Calculated properties

Within HSE06, Zn4MoTa [F-43m, #216] (keeping the ZrMoZn4 lattice) is found to have a density of states within about 0.2 eV of the Fermi level of 0.291 states/eV per atom.
Ag5YSb [P4/mmm, #123] was studied in r2SCAN, where its density of states within about 0.2 eV of the Fermi level equals 0.479 states/eV per atom.
Within LDA (VWN), Pb2CGe [P63mc, #186] is found to have a density of states within about 0.2 eV of the Fermi level of 0.333 states/eV per atom.
InPtLi2 [F-43m, #216] was studied in rSCAN, where its density of states within about 0.2 eV of the Fermi level equals 0.340 states/eV per atom and its mean Fermi velocity equals 9.228 10⁵ m/s.
Within SCAN, NbRh [P4/mmm] (+3.6% shear strain between [100] and [001]) is found to have a density of states within about 0.2 eV of the Fermi level of 0.774 states/eV per atom, a mean Fermi velocity of 6.342 10⁵ m/s, an energy relative to the unstrained cell of 6.398 meV/atom and a shear stress of 3.658 GPa.
Within PBEsol, InGaPSb [P21/m] is found to have a density of states within about 0.2 eV of the Fermi level of 0.340 states/eV per atom.
Within LDA, PtPbO4 [P2/m, #10] is found to have a density of states within about 0.2 eV of the Fermi level of 0.050 states/eV per atom.
Within LAK, NiAs-type niobium monosulfide (biaxially strained by -1.5% in the (10-10) plane) is found to have a density of states within about 0.2 eV of the Fermi level of 0.650 states/eV per atom, a mean Fermi velocity of 5.397 10⁵ m/s, an energy relative to the unstrained cell of 6.645 meV/atom and a mean in-plane stress, positive in tension of -4.474 GPa.
Within SCAN, BiCa2Sb2 [Immm, #71] (biaxially strained by -1.2% in the (100) plane) is found to have a density of states within about 0.2 eV of the Fermi level of 0.382 states/eV per atom.
Within r2SCAN, MoTa7 [Cmmm, #65] (-2.4% (010) biaxial strain, out-of-plane dimension fixed) is found to have a density of states within about 0.2 eV of the Fermi level of 1.075 states/eV per atom, an energy relative to the unstrained cell of 31.06 meV/atom and a mean in-plane stress, positive in tension of -12.40 GPa.
Zn4TaTi [P4/mmm, #123] (keeping the TiVZn4 lattice) was studied in HSEsol+SOC, where its density of states within about 0.2 eV of the Fermi level equals 0.322 states/eV per atom.
Cd2ScPd2 [C2/m] was studied in BEEF-vdW, where its density of states within about 0.2 eV of the Fermi level equals 0.514 states/eV per atom.
Within WC, MgSrBa2 [F-43m, #216] (remark: doubtful) is found to have a density of states within about 0.2 eV of the Fermi level of 1.203 states/eV per atom and a mean Fermi velocity of 2.633 10⁵ m/s.
Si5C [P3m1, #156] (biaxially strained by -0.8% in the (0001) plane) was studied in LDA, where its density of states within about 0.2 eV of the Fermi level equals 0.150 states/eV per atom, its energy relative to the unstrained cell equals 1.352 meV/atom and its mean in-plane stress, positive in tension equals -1.476 GPa.
Within MS2, AlBa2Si3 [Imm2, #44] (keeping the Ca2AlSi3 lattice) is found to have a density of states within about 0.2 eV of the Fermi level of 0.415 states/eV per atom.
AlHfC2 [P4/mmm, #123] was studied in PBEsol, where its density of states within about 0.2 eV of the Fermi level equals 0.599 states/eV per atom, its mean Fermi velocity equals 4.376 10⁵ m/s, its shear modulus (Hill average) equals 113.6 GPa, its Young's modulus (Hill average) equals 288.1 GPa, its elastic constant C11 equals 387.4 GPa and its elastic constant C12 equals 143.0 GPa.